Q: What does r2SCAN give for a peroxide O-O dimer (self-trapped holes, defect charge +2) in amorphous In-Ga-O (3:1 In:Ga) (located within a few Å of an O atom contributing to the VBM, whose bonds to In were originally 2.05, 2.14 and 2.19 Å long) (remark: a learned potential made the glass; not checked against measurements, and a related check on crystals missed; a single hole may be bound too weakly; one site in one model; a lower form of another sort isn't counted; the holes would rather be in the valence band)?
A: The effective correlation energy U is -1.53 eV.

Q: What does HSE06 give for oxygen interstitial (O_i) in a-InGaZnO4 quenched at a rate of 270 K/ps (at a site where it rests at charge 0 as a peroxide ion, with O bonded to Ga at 1.98 Å, Ga at 2.12 Å, and O bonded to In at 2.09 Å, In at 2.22 Å) (remark: a learned potential made the glass; not checked against measurements, and a related check on crystals missed; a single hole may be bound too weakly; one site in one model; a lower form of another sort isn't counted)?
A: The effective correlation energy U is -1.08 eV.

Q: What does r2SCAN give for a near-interface Ge vacancy in a pseudomorphic Si0.5Ge0.5/Si(001) heterostructure (7.8 Å from interface 1 on the Si0.5Ge0.5 side, at a site with 2 Ge and 2 Si nearest neighbours) (remark: one site in one model; a nearby site is lower; a lower state of another sort isn't counted; the same calculation in HSE06 missed its lab check)?
A: The effective correlation energy U (charge -1) is 0.12 eV.

Task: estimate the HSE06 result for oxygen interstitial (O_i) in a-In-Ga-Zn-O with In:Ga:Zn = 5:1:3 (at a site where it rests at charge 0 as a peroxide ion, with O bonded to Ga at 1.92 Å, In at 2.46 Å, In at 2.61 Å, and O bonded to Zn at 2.11 Å, In at 2.15 Å) (remark: a learned potential made the glass; not checked against measurements, and a related check on crystals missed; a single hole may be bound too weakly; one site in one model).
Answer: effective correlation energy U -0.33 eV

Q: What does DD-PBE0 give for oxygen interstitial (O_i) in a-In-Ga-Zn-O with In:Ga:Zn = 1:4:1 (O_a–O_b peroxo species when q = 0, r(O_a–Ga) = 1.90 Å, r(O_a–Zn) = 2.00 Å, r(O_b–Ga) = 2.00, 2.18 Å) (remark: a learned potential made the glass; not checked against measurements, and a related check on crystals missed; a single hole may be bound too weakly; one site in one model)?
A: The effective correlation energy U is 0.21 eV.

Q: What does HSE06 give for an unsaturated bond on a Si atom bonded to three other Si atoms, close to the interface of HfO2 on Si(001) (bottom interface Si(001)/HfO2, no. 2, 0.7 Å on the Si side) (remark: one site in one model; this method failed its lab check)?
A: The effective correlation energy U (charge 0) is 0.16 eV.

Task: estimate the HSE06 result for a-InGaZnO (In:Ga:Zn = 1:1:4) with one O atom replaced by N (O site originally coordinated by two Zn at 1.97 and 1.97 Å and two In at 2.08 and 2.48 Å) (remark: a learned potential made the glass; not checked against measurements, and a related check on crystals missed; a single hole may be bound too weakly; one site in one model).
Answer: effective correlation energy U -0.32 eV

Q: What does HSE06 (relaxed in HSE06) give for interstitial O in amorphous In-Zn oxide (In:Zn = 1:5) (at a site where it rests at charge 0 as a peroxide ion, with O bonded to In at 2.19 Å, Zn at 2.32 Å, and O bonded to Zn at 1.99 Å, Zn at 2.02 Å, In at 2.34 Å) (remark: a learned potential made the glass; not checked against measurements, and a related check on crystals missed; one site in one model; includes a lasting rearrangement of the glass)?
A: The effective correlation energy U is -0.10 eV.

Task: estimate the DD-PBE0 result for amorphous indium gallium oxide (In:Ga = 1:2 in atomic ratio) with interstitial oxygen (site with a peroxide configuration at q = 0, O–Ga and O–In bonds of 1.95 and 2.36 Å on one O and 1.91 and 2.17 Å on the other, respectively) (remark: a learned potential made the glass; not checked against measurements, and a related check on crystals missed; a single hole may be bound too weakly; one site in one model; includes a lasting rearrangement of the glass).
Answer: effective correlation energy U -0.32 eV

Task: estimate the TASK result for near-interfacial nitrogen vacancy in the Al2O3/GaN(0001) system (interface 1: Ga-polar GaN(0001) against Al2O3, site 1.5 Å into GaN with 4 Ga neighbours) (remark: one site in one model; the defect moves or rebonds away from this site; includes a wider rearrangement of the stack; the same calculation in HSE06 missed its lab check).
Answer: effective correlation energy U (charge +1) 2.81 eV and effective correlation energy U (charge 0) -1.10 eV

Q: What does DD-PBE0 give for oxygen interstitial (O_i) in a-In-Ga-Zn-O with In:Ga:Zn = 1:2:1 (at a site where it rests at charge 0 as a peroxide ion, with O bonded to In at 2.14 Å, In at 2.20 Å, and O bonded to Zn at 2.01 Å, Zn at 2.21 Å, In at 2.25 Å) (remark: a learned potential made the glass; not checked against measurements, and a related check on crystals missed; a single hole may be bound too weakly; one site in one model)?
A: The effective correlation energy U is -1.28 eV.

Task: estimate the TASK result for interstitial H near the Si0.75Ge0.25/Si(001) interface, with the Si0.75Ge0.25 pseudomorphic (4.1 Å from interface 1 into the Si, q = +1: bonded to 2 Si, q = -1: bonded to 1 Si) (remark: one site in one model; its depth differs with its charge; the same calculation in HSE06 missed its lab check).
Answer: effective correlation energy U (charge 0) -0.14 eV

Q: What does HSE06 give for oxygen interstitial (O_i) in a-In-Ga-Zn-O with In:Ga:Zn = 3:2:1 (at a site where it rests at charge 0 as a peroxide ion, with O bonded to Ga at 1.97 Å, Ga at 2.02 Å, Zn at 2.15 Å, and O bonded to In at 2.18 Å, Zn at 2.24 Å) (remark: a learned potential made the glass; not checked against measurements, and a related check on crystals missed; a single hole may be bound too weakly; one site in one model)?
A: The effective correlation energy U is -1.07 eV.

Q: What does HISS give for a peroxide defect formed by hole self-trapping (charge state +2) in amorphous In-Ga-Zn-O (In:Ga:Zn = 4:1:1) (in a few-Å radius around an O site at the VB edge, original nearest neighbors Zn 1.98 Å, In 2.05 Å, In 2.13 Å) (remark: a learned potential made the glass; not checked against measurements, and a related check on crystals missed; a single hole may be bound too weakly; one site in one model)?
A: The effective correlation energy U is -1.94 eV.

Q: What does HISS give for H interstitial near the amorphous SiO2/amorphous InGaZnO4 interface (site in a-InGaZnO4 at 1.9 Å from interface no. 2, coordinated by 1 O in the +1 state and by 1 O in the -1 state) (remark: one site in one model; the H stays a proton, with its electrons on the stack's own atoms; the same calculation in HSE06 missed its lab check)?
A: The effective correlation energy U (charge 0) is -2.42 eV.

Task: estimate the HISS result for amorphous gallium zinc oxide (Ga:Zn = 5:1 in atomic ratio) with interstitial oxygen (O_a–O_b peroxo species when q = 0, r(O_a–Ga) = 2.00 Å, r(O_a–Zn) = 2.32 Å, r(O_b–Ga) = 1.89, 1.93 Å) (remark: a learned potential made the glass; not checked against measurements, and a related check on crystals missed; a single hole may be bound too weakly; one site in one model).
Answer: effective correlation energy U -1.68 eV

Task: estimate the HSE06 (relaxed in HSE06) result for a peroxide defect formed by hole self-trapping (charge state +2) in amorphous In-Ga-Zn-O (In:Ga:Zn = 2:3:1) (within a few Å of a VBM O site, initial bond lengths: O–Ga 1.90 Å, O–Zn 1.96 Å, O–In 2.09 Å) (remark: a learned potential made the glass; not checked against measurements, and a related check on crystals missed; one site in one model).
Answer: effective correlation energy U -0.49 eV

Q: What does TASK give for an N vacancy near the interface of SiO2 on Si3N4 (5.0 Å into the amorphous Si3N4 from interface 2, at a site bonded to 3 Si) (remark: one site in one model; not converged with the cell's size; the same calculation in HSE06 missed its lab check)?
A: The effective correlation energy U (charge -1) is 3.52 eV and the effective correlation energy U (charge -2) is 0.44 eV.

Q: What does HSE06 (relaxed in HSE06) give for nitrogen substituting for oxygen in amorphous indium gallium oxide with In:Ga = 1:5 (site: O, original bonds: O–Ga 1.84 Å, O–Ga 1.90 Å, O–Ga 1.98 Å) (remark: a learned potential made the glass; not checked against measurements, and a related check on crystals missed; one site in one model; includes a lasting rearrangement of the glass)?
A: The effective correlation energy U is -0.33 eV.

Task: estimate the HSE06 (relaxed in HSE06) result for an O2 molecule at an interstitial site in amorphous InGaZnO with an In:Ga:Zn ratio of 4:2:3 (at a site beside a void where it rests at charge 0 as a triplet O2 molecule, with O bonded to In at 2.51 Å, In at 2.64 Å, and O bonded to no metal) (remark: a learned potential made the glass; not checked against measurements, and a related check on crystals missed; one site in one model).
Answer: effective correlation energy U 0.51 eV

Q: What does HSE06 give for near-interface Si_C in SiO2/4H-SiC (polar faces) (4H-SiC(000-1) C face against SiO2, interface 2, 5.8 Å into the 4H-SiC, 4 Si nearest neighbours) (remark: one site in one model; this method missed its lab check)?
A: The effective correlation energy U (charge +1) is 0.57 eV.

Task: estimate the HISS result for interstitial H near the Si4O5N2/Si(001) interface (2.4 Å from interface 1 into the Si, q = +1: bonded to 2 Si, q = -1: bonded to 1 Si) (remark: one site in one model; its depth differs with its charge; the same calculation in HSE06 missed its lab check).
Answer: effective correlation energy U (charge 0) -0.26 eV

Q: What does HISS give for N on O's site in amorphous In-Ga-Zn oxide (In:Ga:Zn = 1:1:2) (at an O site originally bonded to Zn at 1.98 Å, In at 2.11 Å, Zn at 2.13 Å, In at 2.21 Å) (remark: a learned potential made the glass; not checked against measurements, and a related check on crystals missed; a single hole may be bound too weakly; one site in one model)?
A: The effective correlation energy U is 0.15 eV.

Task: estimate the r2SCAN result for an N vacancy near the interface of Si3N4 on the polar faces of Al0.25Ga0.75N (4.0 Å into the amorphous Si3N4 from interface 2, the N face, (000-1), of Al0.25Ga0.75N against Si3N4, at a site bonded to 3 Si) (remark: one site in one model; not converged with the cell's size; the same calculation in HSE06 missed its lab check).
Answer: effective correlation energy U (charge +2) -0.91 eV

Task: estimate the r2SCAN result for O interstitial near the o-HfO2(100)/a-SiO2 interface (1.3 Å into the amorphous SiO2 from interface 1, bonded to 1 O + 1 Si at charge 0, bonded to 1 Hf + 1 Si at charge -2) (remark: one site in one model; the same calculation in HSE06 missed its lab check).
Answer: effective correlation energy U (charge -1) -0.92 eV

Q: What does r2SCAN give for interstitial H near the interface of Si3N4 with GaN of either polarity (1.8 Å deep in a-Si3N4 from interface 2 with the (000-1) N face of GaN, coordination 1 N (q = +1), 1 Si (q = -1)) (remark: one site in one model; the H stays a proton, with its electrons on the stack's own atoms; its depth differs with its charge; the same calculation in HSE06 missed its lab check)?
A: The effective correlation energy U (charge 0) is -0.88 eV.

Task: estimate the HSE06 result for a Si dangling bond (backed by three Si) near the interface of SiO2 on Si(001) under 1.5% biaxial compression (0.9 Å deep in Si, measured from interface 2) (remark: one site in one model; this method failed its lab check).
Answer: effective correlation energy U (charge 0) 1.02 eV

Task: estimate the TASK result for a near-interface Si dangling bond backed by three C, Al2O3 on 4H-SiC(0001) (depth 0.9 Å in the 4H-SiC, Al2O3 on Si-face (0001), interface 1) (remark: one site in one model; the same calculation in HSE06 failed its lab check).
Answer: effective correlation energy U (charge 0) 0.99 eV

Q: What does TASK give for an O vacancy near where Al2O3 meets the cation-terminated (001) face of In0.5Ga0.5As (3.3 Å into the amorphous Al2O3 from interface 2, the lower cation-terminated (001) face of In0.5Ga0.5As against Al2O3, at a site bonded to 3 Al) (remark: one site in one model; a nearby site is lower; a lower state of another sort isn't counted; a lower structure may be missing; the same calculation in HSE06 missed its lab check)?
A: The effective correlation energy U (charge +1) is -1.41 eV.

Task: estimate the r2SCAN result for nitrogen substituting for oxygen in amorphous indium zinc oxide with In:Zn = 2:1 (at the oxygen position bound to indium at 2.11, 2.14 and 2.16 Å and to zinc at 2.39 Å before defect formation) (remark: a learned potential made the glass; not checked against measurements, and a related check on crystals missed; a single hole may be bound too weakly; one site in one model; in a larger cell the conduction band may take its electrons).
Answer: effective correlation energy U 0.46 eV

Q: What does HSE06 give for an O2 molecule at an interstitial site in amorphous InGaZnO with an In:Ga:Zn ratio of 10:1:1 (void-adjacent site whose q = 0 configuration is triplet O2 bound end-on to In, O–In = 2.43 Å, distal O not metal-bound) (remark: a learned potential made the glass; not checked against measurements, and a related check on crystals missed; one site in one model)?
A: The effective correlation energy U is 0.32 eV.

Q: What does HSE06 give for amorphous gallium zinc oxide (Ga:Zn = 2:1 in atomic ratio) with interstitial oxygen (at the position where it settles into a peroxide moiety at charge 0, one O bridging Ga atoms at 2.06 and 2.22 Å, the other bridging Ga atoms at 1.95 and 2.08 Å) (remark: a learned potential made the glass; not checked against measurements, and a related check on crystals missed; a single hole may be bound too weakly; one site in one model)?
A: The effective correlation energy U is -0.33 eV.